Formula	Space group	Case	Functional	Remark	Result
gas-phase reaction [In(iBu)3]2 → 2 In(iBu)3	-	-	r2SCAN-D4//PBE0-D3(BJ)	the dimer is a loose pair	heat of dissociation at 298 K 47.6 kJ/mol
Ce:ZrO2 in the antipolar Pbca phase, 6.25 cation% Ce	-	coherent with the (001) plane of the polar phase at -1% biaxial strain, in its own most stable orientation, one SQS supercell (Zr30Ce2O64)	r2SCAN+rVV10	-	Bader charge of Ce (average) 2.41 e; Bader charge of Zr (average) 2.69 e; Bader charge of O (average) -1.34 e
amorphous Al2O3 with 7.2 OH per nm²	-	reaction C4H11OSi* + H* → C4H12OSi at a full inhibitor layer of butylsilane (bound by SiH3(nBu) + H* → SiC4H11* + H2; 2.7 per nm²), 1.11 nm² cell	r2SCAN+rVV10	one patch of a glass that a learned potential made; the reference surface relaxed to a lower form; the slab has a lower form	H–O separation at the saddle point for the bond that forms 1.15 Å; d_TS(O–H) of the bond cleaved in the reaction 1.29 Å; d_TS(O–Al) of the bond cleaved in the reaction 1.97 Å; lower bound for the imaginary normal-mode frequency of the first-order saddle point 804 cm^-1; zero-point energy (ZPE) correction to the activation barrier -0.12 eV
bare TiN(100) surface	-	reaction [C5H7O2]* + Ru(tmm)(CO)3 → [C5H7O2]Ru(tmm)(CO)2* + CO (Ru(tmm)(CO)3 = tricarbonyl(trimethylenemethane)ruthenium) at a full inhibitor layer of acetylacetone (enol) (bound by Hacac → C5H7O2* + ½ H2; 3.4 per nm²), less one molecule per cell,, 1.78 nm² periodic slab model	optB88-vdW//r2SCAN+rVV10	not checked against measurements; a structure isn't fully relaxed; from a constrained structure, not a true saddle	apparent activation energy relative to the separated reactants 1.85 eV
gas-phase dissociation TeMe → Te + CH3	-	-	PBE0-D3(BJ)//ωB97X-D3(BJ)	not checked against measurements	dissociation energy at 0 K 2.29 eV
a free-standing (-101) film of 8 cation layers cut from monoclinic (P21/c) HfO2	-	with 1 × (O added as a peroxide) on each face per 35 Å² cell	r2SCAN+rVV10	not checked against measurements	distance between cation planes 1 and 2, counting inward from the surface (average of top and bottom faces) 1.826 Å; distance between cation planes 2 and 3, counting inward from the surface (average of top and bottom faces) 2.024 Å; distance between cation planes 3 and 4, counting inward from the surface (average of top and bottom faces) 1.988 Å; distance between cation planes 4 and 5, counting inward from the surface (average of top and bottom faces) 1.967 Å
aqueous conversion of [Hf(H2PO2)(OH)3(H2O)2] (distorted octahedral, singlet, ligand bound by 1 O) to [Hf(H2PO2)(OH)3(H2O)3] (pentagonal bipyramidal, singlet, ligand bound by 1 O)	-	balanced by liquid water; ligand, in any protonation state: hypophosphite	PBE0-D3(BJ)/SMD//B3LYP-D4 with no outer waters	not checked against measurements	ΔG° at 25 °C 32.6 kJ/mol
tetragonal HfO2:Al,Ta (P42/nmc, 3.12% Al and 3.12% Ta relative to all cations)	-	fully relaxed, single Hf30AlTaO64 SQS	r2SCAN+rVV10	the tetragonal cell is distorted, and is tetragonal only on average	Bader charge of Al (average) 2.59 e; Bader charge of Hf (average) 2.73 e; Bader charge of Ta (average) 3.03 e; Bader charge of O (average) -1.37 e
gas-phase dissociative ionization e⁻ + MoCl4(NEtMe) → MoCl3(NEtMe)⁺ + Cl + 2 e⁻	-	-	B2GP-PLYP-D3(BJ)//ωB97X-D3(BJ)	not checked against measurements; spin-contaminated	0 K thermochemical threshold energy 9.90 eV
B6P	R-3m	-	RPBE//rev-vdW-DF2	not checked against measurements	harmonic Gibbs free energy of formation at 200 °C from α-boron and black phosphorus -0.284 eV atom⁻¹; harmonic Gibbs free energy of formation at 300 °C from α-boron and black phosphorus -0.282 eV atom⁻¹; harmonic Gibbs free energy of formation at 400 °C from α-boron and black phosphorus -0.280 eV atom⁻¹
stack of monoclinic HfO2(010) between Mo(110) electrodes with 5.6 more O per nm²	-	interface (2)	LAK	one small model of the interface; the same calculation in HSE06 failed its lab check on electron barriers	hole injection barrier from the electrode Fermi level into the oxide valence band 3.45 eV
amorphous In-Ga-Zn oxide (In:Ga:Zn = 5:1:6)	-	Zn atom (bonded to 4 O; 3.23 Å from the defect) at interstitial H (charge -1; as H on metal; nearest metals Zn at 1.6 Å, In at 2.0 Å, Zn at 3.0 Å, Ga at 3.1 Å and Zn at 3.2 Å)	r2SCAN meta-GGA	not checked against measurements; a learned potential made the glass; usually not the lowest form at this charge; without the cell's charged background, about 0.2 eV higher per unit of positive charge; with the core hole its sign may differ	initial-state ΔBE(Zn 1s) vs. the Zn mean in the defect-free film 0.05 eV; Zn 1s binding energy shift in the initial-state approximation, relative to the same atom without the defect 0.05 eV
the gas-phase ion-pair formation e⁻ + WF5(OSiMe3) → WF5⁻ + OSiMe3⁺ (rearranged) + e⁻	-	-	ωB97M-V//ωB97X-D3(BJ)	not checked against measurements	0 K thermochemical threshold energy 8.16 eV
bixbyite In2O3	-	carbon–germanium complex (C_O–Ge_In), charge +3, C1 symmetry, local vibrational mode: the 3rd highest of 4	r2SCAN meta-GGA	its lab check passed, but had no case like this	harmonic vibrational frequency 839 cm^-1; harmonic vibrational wavenumber after ¹²C → ¹³C isotopic substitution of the defect's C 833 cm^-1
elementary step CNH2* + * → CNH* + H* on NiSi2(111) with Si termination	-	-	harmonic transition-state theory on RPBE//rev-vdW-DF2	-	200 °C forward rate constant, log10(k/s⁻¹) 4.6; 300 °C forward rate constant, log10(k/s⁻¹) 6.0; 400 °C forward rate constant, log10(k/s⁻¹) 7.0; base-10 logarithm of the per-site reverse rate constant in s⁻¹ at 300 °C and unit coverages 4.9
amorphous InGaZnO4 generated with a cooling rate of 270 K/ps	-	O atom (neighbours Ga at 1.82 Å (which has 4 O), In at 2.11 Å (5 O), In at 2.12 Å (4 O); 2.46 Å from the defect) at an O vacancy holding one H (charge 0; as H on metal; the missing O was bonded to 1 In, 1 Ga and 1 Zn; nearest metals Zn at 1.7 Å, In at 2.1 Å, Ga at 2.5 Å, Zn at 3.2 Å and Zn at 3.5 Å)	r2SCAN meta-GGA	not checked against measurements; a learned potential made the glass; this form is never the stable one in HSE06	¹⁷O isotropic hfcc -38.7 MHz; principal ¹⁷O hyperfine coupling constant of smallest magnitude -28.1 MHz; principal ¹⁷O hyperfine coupling constant of intermediate magnitude -28.2 MHz; largest-magnitude principal value of the ¹⁷O hyperfine tensor -59.8 MHz
dissociation of adsorbed CHNH into adsorbed HCN and H on the Ni/Si-terminated NiSi(111) surface	-	-	rev-vdW-DF2	this method missed its lab check	activation energy from the adsorbed reactant 1.44 eV
amorphous indium zinc oxide with an atomic In:Zn ratio of 5:1	-	In atom (neighbours O at 2.01, 2.04, 2.09 and 2.10 Å; nearest metal In at 3.16 Å; 2.5 Å from the defect) at interstitial H (charge +1; as a hydroxyl; nearest metals In at 2.5 Å, In at 2.7 Å, In at 2.8 Å, In at 2.8 Å and In at 2.9 Å)	HSE06 ΔSCF on r2SCAN geometries	not checked against measurements; a learned potential made the glass; without the cell's charged background, about 0.2 eV higher per unit of positive charge	In 3d chemical shift in binding energy, referenced to the average of all In sites in the defect-free film 0.24 eV
the reaction SiHN(C(CH3)(NCH3))(CH3)* → SiN(C(CH3)(NCH3))(CH3)* + H* on Si-terminated MnP-type RhSi(011) (axes b < a < c)	-	-	harmonic transition-state theory on optB88-vdW//rev-vdW-DF2	the same calculation in rev-vdW-DF2 missed its lab check on barriers	200 °C forward rate constant, log10(k/s⁻¹) 9.5; 300 °C forward rate constant, log10(k/s⁻¹) 10.2; 400 °C forward rate constant, log10(k/s⁻¹) 10.6; base-10 logarithm of the per-site reverse rate constant in s⁻¹ at 300 °C and unit coverages 9.5
the gas-phase dissociative ionization e⁻ + ZnMe(CH2tBu) → ZnMe⁺ + CH2tBu + 2 e⁻	-	-	B2GP-PLYP-D3(BJ)//ωB97X-D3(BJ)	not checked against measurements	0 K thermochemical threshold energy 10.21 eV
interstitial H near the HfO2/Si(001) interface	-	6.9 Å into the amorphous HfO2 from interface 2, the lower (001) face of Si against HfO2, bonded to 1 O at charge +1, bonded to 2 Hf at charge -1	HSE06 hybrid DFT	one site in one model; one charge is only metastable; this method missed its lab check	thermodynamic transition level ε(+1/-1) relative to the Si valence band maximum 1.25 eV; E_C − E_t (+1/-1, Si) -0.12 eV; ε(+1/-1) − E_VBM, a-HfO2 3.88 eV; (+1/-1) charge transition level below the CBM of amorphous HfO2 1.68 eV
rutile TiO2 with 4 F for O and 1 Ti vacancy in 8 formula units	-	lowest arrangement found, stress-free, space group C2/m, the ideal rutile cell's axes a ≤ b, single domain at 0 K and fixed strain	DFT (PBEsol)	the same calculation in r2SCAN+rVV10 missed its lab check; undoped rutile TiO2 comes out much too soft	smallest eigenvalue of the static dielectric tensor 53.9; intermediate principal static dielectric constant 73.5; largest principal zero-frequency dielectric constant 140
hydroxylated m-ZrO2(-111) surface (4.5 bridging OH/nm²)	-	reaction Zr(NMe2)4 → Zr(NMe2)3* + NMe2* (Zr(NMe2)4 = tetrakis(dimethylamido)zirconium) at a full inhibitor layer of (dimethylamino)trimethylsilane (bound by SiMe3(NMe2) + H* → SiC3H9* + C2H7N; 3.0 per nm²), less one molecule per cell,, 10 Pa gas pressure, 1.33 nm² cell	transition-state theory on rev-vdW-DF2//r2SCAN+rVV10	not checked against measurements; from a constrained structure, not a true saddle; other bonds change too; with estimated vibrations	log10(k/s⁻¹) from the adsorbed state at 250 °C 3.3
amorphous HfO2 sandwiched between TaN(001) electrodes with 4.8 additional O atoms/nm²	-	mean line of the regular Ta atoms inside the electrode in a stack	LAK ΔSCF on r2SCAN geometries	one small model of the interface; the stack has a lower, rebuilt form	ΔE_B(Ta 4f) relative to TaF5 vapor (solid referred to the Fermi level, vapor to the vacuum level) -11.78 eV
gas-phase dissociative ionization e⁻ + SiMeF3 → SiMeF2⁺ + F + 2 e⁻	-	-	PBE0-D3(BJ)//ωB97X-D3(BJ)	not checked against measurements	0 K thermochemical threshold energy 14.53 eV
3R-MoS2	-	tungsten at an interstitial site (W_i), at the chemical-potential limit giving the lowest formation energy, Δμ(W) = 0 eV (elemental reference)	r2SCAN+rVV10 with HSE06 band edges	a lower state may be missing; not checked against measurements	formation energy (charge +2, Fermi level at VBM) 2.62 eV; formation energy (charge +1, Fermi level at VBM) 3.19 eV; formation energy (charge 0, Fermi level at VBM) 4.18 eV; midgap formation energy 3.90 eV
aqueous cleavage of the Al-O bond of [Al(H2O)5-OH2]³⁺ by water	-	model with 3 extra explicit waters, water-for-water substitution in pure water	LC-ωPBE-D3(BJ)/SMD//B3LYP-D4	this method missed its lab check; the change with temperature is unreliable; continuum solvation is poor at so high a charge; ωB97M-V's barriers on metals are below measured ones	log10 of the per-bond transition state theory rate in s⁻¹ at 80 °C in pure H2O 4.4; log10 of the per-bond transition state theory rate in s⁻¹ at 160 °C in pure H2O 6.1
aqueous cleavage of the Si-Si bond of SiH2(OH)-SiH2CH3 (a cluster model of carbon-doped silicon) by OH⁻	-	3 added explicit waters, c(etchant) = 1 mol/L, along the associative path	ωB97M-V/C-PCM//B3LYP-D4	this method missed its lab check	overall free-energy barrier ΔG‡ (25 °C, largest climb from the reactants or any earlier minimum) 48.7 kJ/mol; decadic logarithm of the Eyring–Polanyi rate per bond in s⁻¹ at 25 °C with etchant at 1 mol dm⁻³ 4.3
BuSH adsorbed on bare C54-TiSi2(001)	-	adsorbed without dissociation, 0.64/nm²	r2SCAN+rVV10	the thin slab distorts; the surface is metastable, as it has a lower form	shortest adsorbate–surface S–Ti distance 2.57 Å; maximum adsorption-induced S–C bond length change 0.019 Å; maximum adsorption-induced C–H bond length change 0.014 Å
Lu3Pd4	R-3	r2SCAN structure	HSE06 hybrid DFT	-	(ρ₀λ)_a, constant mean free path 21.8 ×10⁻¹⁶ Ω m²; (ρ₀λ)_c, constant mean free path 23.8 ×10⁻¹⁶ Ω m²; ρ_0λ from the directionally averaged conductivity in the constant-mean-free-path approximation 22.5 ×10⁻¹⁶ Ω m²
gaseous GeMeI3	-	name: triiodo(methyl)germane	ωB97M-V//ωB97X-D3(BJ)	-	I 5p character of the excess-electron orbital in the relaxed anion 55 %; Ge 4s character of the excess-electron orbital in the relaxed anion 25 %; Ge 4p character of the excess-electron orbital in the relaxed anion 12 %; root-mean-square orbital radius r_rms of the excess electron (relaxed anion) 2.8 Å
aqueous conversion of [In(C4H4O6)(H2O)4]⁺ (octahedral, singlet, ligand bound by 1 alcohol O and 1 carboxyl O, protonated at alcohol O and carboxyl O) to [In(C4H4O6)(H2O)5]⁺ (capped trigonal prismatic, singlet, ligand bound by 1 alcohol OH and 1 carboxyl O, protonated at alcohol O and coordinated alcohol O)	-	balanced by liquid water; ligand, in any protonation state: L-tartrate	ωB97M-V/SMD//B3LYP-D4 with 12 explicit outer waters and a learned potential's vibrations	not checked against measurements; unsure by about 10 kJ/mol	ΔG° at 25 °C 18.0 kJ/mol